Simulation summary

CCSD(T)//ωB97X-D3(BJ) run on dissociation of GeH₃I into GeH₃ and I in the gas phase (remark: not checked against measurements) finished: energy required to break the bond at T = 0 K = 2.78 eV